1. CdBeTe2 (Pna21), (210) surface: r2SCAN+rVV10 surface formation energy 0.42 J m-2
2. LiGd5 (Pmma, #51): r2SCAN average formation energy E_f for a vacancy set 0.95 eV
3. InP, Sr_{In}: r2SCAN+rVV10, against HSE06's band edges acceptor level position above Ev 0.47 eV, ionisation energy of the defect's deepest level with respect to the closer band edge 0.47 eV
4. NaAlH4 (I41/a, #88): HSE06 theoretical minimum direct band gap 5.97 eV, density 1.31 g/cm3, energy relative to competing phases -19 meV/atom [observed: density 1.251 g/cm³]